At the DFT-r2SCAN level, an O atom (bonded to 2 Ga and 1 Zn at 1.84 to 1.98 Å) in amorphous InGaZnO4 (cooled at 3 K/ps) (defect-free, quenched sample 3) (remark: such values missed their lab check; a learned potential made the glass) shows a quadrupole coupling C_Q of ¹⁷O of 4.70 MHz and a field-gradient asymmetry η of 0.70.